First-principles data

Q: What does r²SCAN give for KOsO3 in Cmmm, No. 65?
A: The calculated energy gap is 0.49 eV.

Task: estimate the r²SCAN result for Ti4Pb2C3 in R-3m, No. 166.
Answer: density 7.84 g cm⁻³, energy relative to the most stable decomposition products 71 meV/atom, cohesive energy 5.94 eV atom⁻¹ and DOS at E_F 0.44 per eV per atom